Crystal	Space group	System	Theory	Remark	γ_surf [J m-2]
Mg4Ca3(101) surface	I4/mmm, no. 139	film thickness 11.1 Å	vdW-DF-cx	doubtful: it includes the strain energy of another functional's geometry	0.91
Cu2MnSiS4	I-42m	(100) surface, 10.6 Å film	WC	doubtful: it includes the strain energy of another functional's geometry	1.03
Ag4Au3(010) surface	Immm, no. 71	film thickness 10.2 Å	HSE12s	doubtful: it includes the strain energy of another functional's geometry	0.89
Ag3BaSb2(110) surface	C2/m, no. 12	film thickness 8.8 Å	HSE	doubtful: it includes the strain energy of another functional's geometry	0.54
NbTi2C2N(100) surface	I4mm, no. 107	film thickness 9.2 Å	PET-OMat-S (machine-learned potential)	-	2.89
PdCoGe2Si2(11-20) surface	R3m, no. 160	film thickness 5.9 Å	HSEsol	doubtful: it includes the strain energy of another functional's geometry	1.41
ZrCs2Cl4Br2(001) surface	C2/m, no. 12	film thickness 12.2 Å	r²SCAN+SOC	doubtful: it includes the strain energy of another functional's geometry	0.05
CoPt2Ni	P4/mmm	(110) surface, 5.7 Å film	r²SCAN	-	2.19
GaNi8Pt2(100) surface	C2/m, no. 12	film thickness 12.3 Å	r²SCAN	-	2.39
IrNb2Si2(100) surface	P4/mbm, no. 127	film thickness 9.2 Å	GGA-PBEsol	-	2.64
Al3CoLa3Si2(10-10) surface	P-62m, no. 189	film thickness 12.2 Å	r²SCAN	-	1.04
ZrZn2F8(001) surface	C2/m, no. 12	film thickness 8.5 Å	GGA-PBEsol	-	0.10
In2AuPd(110) surface	Fm-3m, no. 225	film thickness 9.4 Å	MACE-MPA-0 (machine-learned potential)	-	0.41
Ti8C2N(001) surface	C2/m, no. 12	film thickness 9.0 Å	GGA-PBEsol	-	2.01
NiRb2As2(100) surface	Cmcm, no. 63	film thickness 6.8 Å	GGA-PBEsol	-	0.22
Cd3HgS2Te2	P3m1	(11-20) surface, 10.9 Å film	BEEF-vdW	doubtful: it includes the strain energy of another functional's geometry	0.16